Calculated properties

## NbCo₂Cu (Fm3̄m)
HLE17 results
density of states within about 0.4 eV of the Fermi energy: 0.600 states/eV per atom

## In₃SbSe₂ (I4/mmm), Seᵢ⁰, 30-atom cell
r2SCAN+SOC results
density of states within about 0.4 eV of the Fermi energy: 0.302 states/eV per atom

## Ti₉In₂Pd₁₆ (C2/m), far pair
DFT-HSE06 results
density of states within about 0.4 eV of the Fermi energy: 0.319 states/eV per atom

## Sc₂Ir₆B (Fm3̄m)
rev-vdW-DF2 results
remark: doubtful
density of states within about 0.4 eV of the Fermi energy: 0.451 states/eV per atom

## CaMgScIn (F-43m)
DFT-r2SCAN results
density of states within about 0.4 eV of the Fermi energy: 0.612 states/eV per atom

## Ba₂Nb₅O₉ (P4/mmm), W_Nb (5-fold site), 1 in 10
DFT-r2SCAN results
remark: doubtful
density of states within about 0.4 eV of the Fermi energy: 0.202 states/eV per atom

## Fe3Ni (Pm-3n), Pt substituting for Ni, 25% Pt
SCAN results
density of states within about 0.4 eV of the Fermi energy: 0.619 states/eV per atom
spin polarisation of the electronic states near the Fermi level: -55.65 %
M_tot per cell: 36.36 μ_B
largest on-site spin moment: 2.853 μ_B

## Nb₂WCrC₂ (P4mm), V_Cr⁰, 24-atom cell
DFT-PBEsol results
density of states within about 0.4 eV of the Fermi energy: 0.450 states/eV per atom

## Ca2CuO3 (Immm), La substituting for Ca, 1 in 10
r2SCAN+SOC results
density of states within about 0.4 eV of the Fermi energy: 0.173 states/eV per atom

## Mg₃Ga (R3̄m)
DFT (LDA) results
density of states within about 0.4 eV of the Fermi energy: 0.349 states/eV per atom

## V₄MnAl (P4/mmm)
r2SCAN+SOC results
density of states within about 0.4 eV of the Fermi energy: 1.072 states/eV per atom

## FeRh3Al2 (P4/mmm)
DFT-PBEsol results
density of states within about 0.4 eV of the Fermi energy: 0.530 states/eV per atom
spin polarisation of the electronic states near the Fermi level: -54.76 %
largest on-site spin moment: 3.090 μ_B

## B35 FeGe, Ru_Fe, 1 in 18
DFT-r2SCAN results
density of states within about 0.4 eV of the Fermi energy: 0.562 states/eV per atom
spin polarisation of the electronic states near the Fermi level: -9.29 %
M_tot per cell: 38.24 μ_B
largest on-site spin moment: 2.478 μ_B

## Ta₂Mn₃Ge (P6₃/mmc), V_Ge⁰, 36-atom cell
DFT-PBEsol results
density of states within about 0.4 eV of the Fermi energy: 1.059 states/eV per atom
spin polarisation of the electronic states near the Fermi level: 37.70 %
M_tot per cell: 13.26 μ_B
largest on-site spin moment: 1.078 μ_B

## La₄Cu₃S₄O₄ (Fmm2), Laᵢ⁰, 30-atom cell
vdW-DF-cx+U results
density of states within about 0.4 eV of the Fermi energy: 0.142 states/eV per atom

## Zr₂TaC₂N (P3m1), Si_C (next to 3 Ta and 3 Zr), 1 in 8
DFT-HSE06 results
density of states within about 0.4 eV of the Fermi energy: 0.180 states/eV per atom

## Chevrel-phase Mo₆SnSe₈, Sb_Sn, 1 in 4
DFT-HSE06 results
remark: doubtful: the cells may differ in a second way, such as a distortion that only some of them made, so their differences needn't come from the stated change
density of states within about 0.4 eV of the Fermi energy: 0.280 states/eV per atom

## Au₇Ag₅ (C2/m), V_Ag⁰ (next to 4 Ag and 8 Au), 36-atom cell
rev-vdW-DF2 results
density of states within about 0.4 eV of the Fermi energy: 0.274 states/eV per atom

## HfSnS₂Te₂ (P3m1), V_Te⁰ (site 2 of 4), 36-atom cell
r2SCAN+rVV10 results
density of states within about 0.4 eV of the Fermi energy: 0.370 states/eV per atom

## B1 NbC, Na_Nb, 1 in 16
HSEsol results
density of states within about 0.4 eV of the Fermi energy: 0.299 states/eV per atom

## CuAl3 (P-3m1), In substituting for Al (site 5 of 7), 8.33% In
DFT-HSE06 results
density of states within about 0.4 eV of the Fermi energy: 0.293 states/eV per atom

## W2B (I4/mcm), Pb substituting for W, 6.25% Pb
OFR2 results
density of states within about 0.4 eV of the Fermi energy: 0.503 states/eV per atom

## MgHfPd₂ (P6₃/mmc)
DFT-PBEsol results
density of states within about 0.4 eV of the Fermi energy: 0.591 states/eV per atom

## HfFeP (Pnma), As substituting for P, 1 in 8
DFT-PBEsol results
density of states within about 0.4 eV of the Fermi energy: 0.675 states/eV per atom

## Nb₃B₄ (C2/m), Ta_Nb (7-fold site), 1 in 15
DFT-PBEsol results
density of states within about 0.4 eV of the Fermi energy: 0.295 states/eV per atom

## Sc3Te2S2 (P-1), Se substituting for S, 1 in 10
DFT-r2SCAN results
density of states within about 0.4 eV of the Fermi energy: 0.332 states/eV per atom

## ZrTiTe4 (P2/m), neutral Te-on-Ti antisite, 24-atom cell
r2SCAN+D3(BJ) results
density of states within about 0.4 eV of the Fermi energy: 0.369 states/eV per atom

## HfNi4Si2 (P42/mnm), neutral Ni vacancy, 28-atom cell
DFT-r2SCAN results
density of states within about 0.4 eV of the Fermi energy: 0.713 states/eV per atom

## ordered MoSe₀.₅Te₁.₅, V_Te⁰ (site 2 of 3) in a sheet, 36-atom cell
DFT-PBEsol results
density of states within about 0.4 eV of the Fermi energy: 0.282 states/eV per atom

## TiNbAl₆ (C2/m), V_Al⁰ (next to 8 Al, 2 Nb and 2 Ti), 24-atom cell
revTPSS results
density of states within about 0.4 eV of the Fermi energy: 0.488 states/eV per atom

## Mg₅Au₃ (I4/mcm), Zn_Au (next to 10 Mg), 5.56% Zn
DFT-HSE06 results
density of states within about 0.4 eV of the Fermi energy: 0.217 states/eV per atom

## Ca2Ir2GaAl (C2/c), Ag substituting for Ir, 1 in 8
DFT-PBEsol results
density of states within about 0.4 eV of the Fermi energy: 0.452 states/eV per atom